compound & space group & case & functional & remark & result & expt. \\
\hline
CuNbO3 & C2/m, no. 12 & O self-interstitial (O_i) & r2SCAN with HSE06 band edges & - & (2-/-) defect level above the top of the valence band 1.05 eV; (2-/-) defect level below the bottom of the conduction band 1.16 eV & - \\
Zr2Mn2Sn & Cmmm, no. 65 & - & DFT-r2SCAN & With all its spins parallel, the crystal lies 32 meV per spin above this order in r2SCAN, which is far more than in the model. So its spins don't follow the model, and none of these values can be relied on & paramagnetic Curie temperature θp 590 K & - \\
lead iodide/hafnium nitride chloride bilayer & - & - & HSE06 with a spin-orbit shift & - & computed energy gap of the bottom layer 3.373 eV; computed energy gap of the top layer 2.450 eV & - \\
a-AlN on top of Ga2AsP & - & - & DFT-r2SCAN & a learned potential made the glass; this method failed its lab check & density ρ of the insulating film 2.978 g/cm^3; optical permittivity of the dielectric 4.407 & - \\
BiB3O6 & Pca21 & Ge on B's site, site 4a at 0.0 0.82 0.08, in the growth that favours it most & r2SCAN with HSE06 band edges & - & formation energy at the VBM for charge state +1 -1.25 eV & - \\
PrNpO4 & R-3m, no. 166 & - & DFT-r2SCAN & 4f levels left out & computed band-gap energy (incl. SOC) 0.41 eV & - \\
ZrCl3 & P6_3/mcm, no. 193 & - & BLYP & it relaxed far from the starting structure & unit-cell parameter a 11.201 Å; cell length c 6.181 Å & a = 6.36 Å (β-TiCl3 type, X-ray diffraction) \\
a-Ti0.7Ba0.3O1.7 on top of 4H-SiC & - & - & DFT-r2SCAN & a learned potential made the glass & density ρ of the insulating film 3.850 g/cm^3; optical permittivity of the dielectric 3.758 & - \\
ordered ZrI1.5Br1.5 & P-62m, no. 189 & - & r2SCAN+rVV10 shifted to the HSE06 gap & - & refractive index at a wavelength of 589 nm 1.84 & - \\
SrSb2 & P2_1/m, no. 11 & holes & r2SCAN + spin-orbit coupling & The undoped crystal's own electrons and holes change the coefficient by 10 μV/K or more up to 10¹⁹ per cm³ at 300 K, up to 10²⁰ at 600 K and up to 10²⁰ at 900 K, and the second set's often at heavier doping and lower temperature too. Those values, of which some even have their sign reversed, hang on the gap, and on giving electrons and holes the same relaxation time. r2SCAN usually makes a gap too narrow & Seebeck coefficient (1e+19 cm⁻³ doping, 600 K) -15 μV K⁻¹ & - \\
Y6VBi2 & P-62m & - & r2SCAN + spin-orbit coupling & - & magnetocrystalline anisotropy K -0.13 MJ/m³; E_MAE -0.22 meV per magnetic atom & - \\
Bi2(SeO3)3 & P2_1/c, no. 14 & holes & r2SCAN + spin-orbit coupling & The holes are so heavy that they may hop rather than move in bands, which the calculation assumes & maximum S²σ/τ at 300 K 3.4 ×10¹⁰ W/(m K² s); maximum S²σ/τ at 600 K 4.0 ×10¹⁰ W/(m K² s); maximum S²σ/τ at 900 K 4.9 ×10¹⁰ W/(m K² s) & - \\
Ca3Ga3TaSi2O14 & P321 & - & DFT-r2SCAN & - & polaronic electron mass 2.7 m₀ & - \\
stannite Cu2CdGeTe4(110) with a cuprite cuprous oxide (110) overlayer & - & - & r2SCAN+rVV10 with HSE06 band edges & this method missed its lab check & valence band step from the substrate to the film -0.54 eV & - \\
VCrFeGa & F-43m, no. 216 & - & DFT-r2SCAN & - & number of electrons in occupied 4s states per Ga atom 1.2; occupied Ga 4s band centre relative to EF -7.82 eV; number of electrons in occupied 4p states per Ga atom 2.8; occupied Ga 4p band centre relative to EF -3.66 eV & - \\
PdCuAu14 & P4/mmm, no. 123 & - & DFT-r2SCAN & - & electric field gradient Vzz at Pd 0.00 ×10²¹ V/m² & - \\
Ga2AlAsTe3 & Cm, no. 8 & - & r2SCAN+rVV10 and r2SCAN & - & h⁺ polaron eff. mass 0.50 m₀ & - \\
BiScTe3 & R3m, no. 160 & Gd at the Bi position (Gd_Bi), at the allowed chemical potentials that minimize its formation energy & r2SCAN+rVV10 with HSE06 band edges & - & formation energy with the Fermi level at midgap 0.28 eV & - \\
amorphous Al0.9Si0.1O0.94N0.4 on 4H-SiC & - & - & DFT-r2SCAN & a learned potential made the glass & density ρ of the insulating film 2.980 g/cm^3; optical permittivity of the dielectric 3.144 & - \\
ZrCo5Ga7 & Imm2 & - & r2SCAN + spin-orbit coupling & - & magnetocrystalline anisotropy K 0.34 MJ/m³; E_MAE 0.075 meV per magnetic atom; anisotropy field Ba 2.0 T; magnetic hardness parameter 1.52; theoretical limit of the magnetic energy product (BH)_max 37 kJ/m³ & - \\
Ag2CdSiTe2Se2 & Fmm2, no. 42 & - & r2SCAN+rVV10 & - & Ag RMS displacement per axis at 298 K 0.209 Å; Cd RMS displacement per axis at 298 K 0.167 Å; Si RMS displacement per axis at 298 K 0.114 Å; Te RMS displacement per axis at 298 K 0.150 Å; Se RMS displacement per axis at 298 K 0.142 Å & - \\
PbNbS2 & P6_3/mmc, no. 194 & - & DFT-r2SCAN & - & total DOS at the Fermi energy calculated with SOC 0.39 per eV per atom & - \\
Co3RhIr2 & P2_1/m, no. 11 & - & r2SCAN + spin-orbit coupling & - & orbital magnetic moment of rhodium with spins along [0.19 0 1] 0.032 μB; orbital magnetic moment of rhodium with spins along [1 0 0.02] 0.057 μB & - \\
C12H16Br2N2Na2O7S2 & C2, no. 5 & electrons & r2SCAN + spin-orbit coupling & The electrons are so heavy that they may hop rather than move in bands, which the calculation assumes & maximum S²σ/τ at 600 K 9.0 ×10¹⁰ W/(m K² s); maximum S²σ/τ at 900 K 7.8 ×10¹⁰ W/(m K² s) & - \\